First-principles data

Cs3S8SnU3 [R-3m, no. 166]
functional: r2SCAN+rVV10
E_form: -1.60 eV/atom